Calculated properties

tetragonal Mn9O8Cl2 (space group P-4m2); r2SCAN meta-GGA (remark: the magnetic order is undecided); maximum local magnetic moment 3.89 μB; net magnetization 0.21 T; energy advantage of parallel spin alignment over the best alternative arrangement -254 meV per magnetic atom
tetragonal KFeI4 (space group P4/nbm); r²SCAN+U; maximum local magnetic moment 3.84 μB; net magnetization 0.00 T; energy advantage of parallel spin alignment over the best alternative arrangement -20 meV per magnetic atom